DFT results

Crystal  Symmetry  Case  Theory  Remark  Result
Pb5MgTeSe3S2  I4mm  -  r²SCAN  -  cell volume per atom 28 Å³ per atom
alpha-BiSeO₃Cl  -  -  MACE-MPA-0+D3(BJ) (machine-learned potential)  -  formation energy per atom -1.3 eV/atom
Ir₂Cu₃  No. 166  (10-11) slab, 9.2 Å thick film  SOGGA  -  E_vac − E_F 4.9 eV
HfSeHBr  -  2D form  r²SCAN  doubtful  electron affinity 3.9 eV
Sb₆S₂Se₂Te₅  No. 2  neutral antimony on the selenium site, 30-atom simulation cell  HISS  -  near-Fermi-level density of states (DOS, window half-width ≈ 0.4 eV) 0.238 states/eV per atom
ordered Mg₀.₅Hg₀.₅SiP₂  No. 82  silver replacing mercury, sublattice concentration 1/5  PBEsol+D3(BJ)  doubtful: it includes the strain energy of another functional's geometry  ΔE_sub 0.7 eV
Y6Cu6Te2Se  P-62m  -  mBEEF  -  near-Fermi-level density of states (DOS, window half-width ≈ 0.4 eV) 0.613 states/eV per atom
MgSc₂N  No. 194  (10-10) slab, 5.5 Å thick film  GGA-PBEsol  -  E_vac − E_F 3.2 eV